DFT results

At the r²SCAN level, an In atom (bonded to 6 O; 3.86 Å from the defect) at interstitial H (charge +1; as a hydroxyl; nearest metals Zn at 2.5 Å, Zn at 2.5 Å, Zn at 2.5 Å, In at 2.6 Å and In at 2.7 Å) in amorphous In-Ga-Zn-O (In:Ga:Zn = 2:1:2) (remark: such values missed their lab check, which had only other elements; a learned potential made the glass; the structure isn't a minimum in HSE06) shows a quadrupole coupling C_Q of ¹¹⁵In of 347 MHz and a field-gradient asymmetry η of 0.67.

At the r2SCAN+rVV10 level, a surface Ti atom (bonded to 7 Si, and to N of the adsorbate; level with the adsorbate-free surface's top heavy atom) beside intact adsorbed N2O on clean C54-TiSi2(001) (adsorption density 0.64 nm⁻²) (remark: the thin slab distorts; the surface is metastable, as it has a lower form; at best metastable, as a reacted form is lower) shows a shortest bond length Ti-Si of 2.52 Å, a longest bond length Ti-Si of 2.85 Å and a bond length Ti-N (to the adsorbate) of 2.05 Å.

According to GGA-PBEsol, S grain-boundary diffusion in fcc Ag along the Σ5 (210)[001] symmetric tilt boundary (remark: the same calculation in r2SCAN missed its lab check) has a migration barrier of the S interstitial or interstitialcy (along [1-20]) of 0.44 eV.

At the HSE06 level, Al replacing Si in α-quartz silica (#154) (ground-state structure at each charge state q) (remark: the supercell may bias an open shell's anisotropy; not checked against measurements) shows a change in formation energy at a hydrostatic volume change of -1.5% (charge +1, Fermi level at the valence band top) of 29 meV, a change in formation energy at a hydrostatic volume change of +1.5% (charge +1, Fermi level at the valence band top) of -27 meV, a change in formation energy at -2% biaxial strain in the (001) plane (charge +1, Fermi level at the valence band top) of 26 meV, a change in formation energy at +2% biaxial strain in the (001) plane (charge +1, Fermi level at the valence band top) of -100 meV, a change in formation energy at -1% strain under uniaxial stress along [100] in the most favourable orientation (charge +1, Fermi level at the valence band top) of -9 meV and a change in formation energy at +1% strain under uniaxial stress along [100] in the most favourable orientation (charge +1, Fermi level at the valence band top) of -24 meV.

At the HSE06 level, Re replacing Si in 4H-silicon carbide (k configuration on the Si sublattice, M(q = +1) = 2 μ_B, M(q = 0) = 1 μ_B) (remark: such barriers missed their lab check, and real ones can be far lower) shows a classical capture barrier from the configuration-coordinate curves (electron capture at charge +1) of 1.25 eV, a Marcus capture barrier (electron capture at charge +1) of 0.73 eV and a classical capture barrier from the configuration-coordinate curves (hole capture at charge 0) of 2.25 eV.

At the r2SCAN on HSE06 geometries level, Os on Ga's site in InGaZnO4 (P2/m) (Ga and Zn ordered in rows, charge +2, spin 1/2, about Cs symmetry, nucleus: Os with 5 O at 1.82 to 2.06 Å, part of the defect and with the most spin) (remark: transition-metal guests' couplings missed their lab check; the orbital term is left out, and may be large; the isotropic part lacks core polarization; in a test radical the isotropic part was over 25% off the all-electron value) shows an axial ¹⁸⁹Os hyperfine coupling b (A∥ = a + 2b) of -72.8 MHz.

According to ωB97X-D3(BJ), gaseous Ge(NMe2)2 (name: bis(dimethylamido)germanium) has a Ge-N distance (center to ligand) of 1.840 Å and a N-Ge-N angle of 102 degrees.

According to transition-state theory on r2SCAN+rVV10 (no better than guessing on published processes), the initial uptake of HfCl4 after the inhibitor acetic acid (100 Pa; a full layer wherever it stays) on clean Cu(111) compared with amorphous Al2O3 with an OH density of 7.2 nm⁻² (precursor pressure of 10 Pa) (remark: this method missed its lab check on sticking probabilities; first steps on ideal surfaces, not a film's selectivity; one patch of a glass that a learned potential made; the limits are for a further step that takes 1 s or no time; the slab has a lower form; this approach missed its lab check on selectivity; uptake on Al2O3 is rough; uptake on Cu(111) is rough) has a lower limit of log10 of the uptake rate on Cu(111) over that on Al2O3 (250 °C) of 0.0, a lower limit of log10 of the uptake rate on Cu(111) over that on Al2O3 (350 °C) of 8.2, a upper limit of log10 of the uptake rate on Cu(111) over that on Al2O3 (250 °C) of 21.3 and a upper limit of log10 of the uptake rate on Cu(111) over that on Al2O3 (350 °C) of 20.8.

According to binary-encounter-Bethe (BEB) theory on Hartree-Fock orbitals with an ωB97M-V threshold, gaseous W(CO)4(NH3) (name: amminetetracarbonyltungsten) (remark: not checked against measurements; Hartree-Fock's electronic state may differ from DFT's) has a peak total electron-impact ionization cross section of 19.5 Å² and an electron energy at the peak of the ionization cross section of 83 eV.

At the transition-state theory on rev-vdW-DF2//r2SCAN+rVV10 level, bis(ethylcyclopentadienyl)ruthenium adsorbed on a full inhibitor layer of butanal (bound by butanal → C4H7O* + ½ H2; 4.0 per nm²) on bare W(110) slab (surface cell area 1.48 nm², p = 10 Pa) (remark: not checked against measurements; with estimated vibrations) shows a log10 of the equilibrium fractional coverage by the intact molecule, ignoring reactions (250 °C) of -9.7.

At the RPBE level, HfNi2Si2 (#139) shows a lattice constant a of 3.7801 Å and a lattice constant c of 9.7661 Å.

According to PBEsol ΔSCF on r2SCAN+rVV10 geometries, a surface O atom (bonded to 2 H; donating an H bond to F, donating an H bond to O; 1.0 Å above the adsorbate-free surface's top heavy atom) beside reacted XeF2 (split into Xe (with no bond to the surface) and 2 × F (on Si)) on Si(100)-(2×1), with one OH and one H on each dimer, and every OH on the same side of the row (coverage 0.85 per nm²) (remark: its lab check passed, but had no case like this; other products may be lower) has a core-level O 1s binding energy (from the vacuum level of the adsorbate-free surface, calibrated to one measured line) of 537.08 eV.

According to r²SCAN, P at the Σ3 (111)[1-10] symmetric tilt grain boundary in bcc Mo (substituting on the most compressed Mo site, one solute atom per 0.69 nm²) (remark: this method missed its lab check) has a segregation energy from a substitutional site in bulk Mo (negative if bound) of -1.79 eV.

At the DD-RSH-CAM level, Se on O's site in bixbyite In2O3 (Ia-3) shows a distance from the Se atom to its nearest neighbour, In (charge 0) of 2.41 Å and a displacement of the Se atom from the lattice site (charge 0) of 0.29 Å.

According to HSE06, oxygen vacancy (V_O) in the vicinity of the SiO2/Si(110) interface (a-SiO2, 3.5 Å from interface 1, 2-Si-bonded site, EF at Si VBM, chemical potential from the O2 molecule) (remark: one site in one model; not checked against measurements) has a formation energy (charge +1) of 7.42 eV and a formation energy (charge 0) of 5.65 eV.

According to HSE06, interstitial N in wurtzite AlN (P63mc) (charge -2, spin 1/2, about Cs symmetry, nucleus: N with 4 Al at 1.88 to 1.91 Å, 5.12 Å from the atom with the most spin) (remark: this charge is never the stable one) has a principal ¹⁴N hyperfine value (smallest in size) of 3.89 MHz, a principal ¹⁴N hyperfine value (middle in size) of 3.92 MHz, a principal ¹⁴N hyperfine value (largest in size) of 6.63 MHz and a core-polarization part of the isotropic ¹⁴N hyperfine coupling of -0.72 MHz.